DFT results

compound	symmetry	theory	remark	enthalpy of mixing ΔH_mix from the Fd-3m end members CoRh2S4 and CoRh2Se4 [meV per atom]
Rh2CoSe2S2	Imma	HSE03	doubtful: it includes the strain energy of another functional's geometry	8.346